Mg2MoN2Cl (space group P-6m2) / DFT-LDA / average DOS within approximately ±0.2 eV of the Fermi level: 0.343 states/eV per atom
zinc-blende gallium bismide, on the lattice of GaSb / DFT-LDA / average DOS within approximately ±0.2 eV of the Fermi level: 0.093 states/eV per atom